Simulation summary

optB88-vdW//rev-vdW-DF2 predicts that the dissociation of adsorbed CH3CH2OH into adsorbed CH3CHOH and H on the Ru(0001) surface precovered with 1.9 MeCp ligands per nm² (1.59 nm² cell) (remark: the same calculation in rev-vdW-DF2 missed its lab check on clean surfaces' barriers) has an intrinsic activation energy of the surface step, from the adsorbed reactant of 0.99 eV and a reverse barrier referenced to the products adsorbed separately of 1.03 eV.